First-principles data

crystal, symmetry, method, calculated band gap E_g [eV]
NaGaSeS, #9, HSE06, 3.27
CaBrCl, F-43m, GGA-PBE, 4.92